Simulation summary

Task: estimate the r2SCAN+U result for VMnSbO6(001) (space group Pbcn) (terminated by O over O and O).
Answer: Δz of surface O (positive away from the slab center) 0.01 Å

Task: estimate the r2SCAN meta-GGA result for the (100) surface of beta-brass (CuZn) (space group Pm-3m) (ending in half a plane of Zn over Cu).
Answer: Δz of surface Zn (positive away from the slab center) -0.18 Å